Computed values

| Formula | Symmetry | System | Method | Result |
|---|---|---|---|---|
| WMo3Se4Te4 | Pmm2 | neutral W-on-Se antisite (next to 2 Mo and 1 W), 24-atom cell | r²SCAN+rVV10 | mean outward shift of the defect site's first shell of neighbours -0.190 Å; largest shift of a host atom 0.342 Å |
| CdMgSSe | P4/mmm, No. 123 | (110) facet, t_film = 8.2 Å | DFT-PBEsol | density of states within about 0.2 eV of the Fermi level 0.057 states/eV per atom |